Within DFT (r2SCAN), Sc7CrO12 (11-1) (space group C2/c) is found to have an ionisation energy of 5.20 eV.
Zr3Be4Bi2 (space group P-3m1) was studied in r2SCAN+rVV10, where its net magnetic moment μ equals 0.00 μB per atom.
Within DFT (r2SCAN), MoGaAl (001) (space group I41md) (remark: on the Al side of (001), next to Mo) is found to have a r2SCAN E_act for H2_ads dissociation of 0.05 eV, a r²SCAN co-adsorption energy of adjacent H2 fragments of -0.73 eV and a r2SCAN transition-state energy for H2 dissociation of -0.62 eV.
Pr2Os2I (space group P63/mmc) was studied in r2SCAN+rVV10, where its crystallographic density D_x equals 9.40 g/cc, its energy relative to competing phases equals -72 meV/atom and its electronic density of states at the Fermi level N(E_F) equals 0.65 per eV per atom.